First-principles data

## ordered Ga0.25Sc0.25In0.5N [Cm], +2% biaxial strain in the (100) plane
DFT-HSE06 results
volume: 11.8 Å³ per atom